First-principles data

WSe2 (tungsten diselenide) [P63/mmc, #194], on the lattice of HfSe2
functional: rVV10
lowest zone-center optical phonon frequency (negative if imaginary): 13.66 cm-1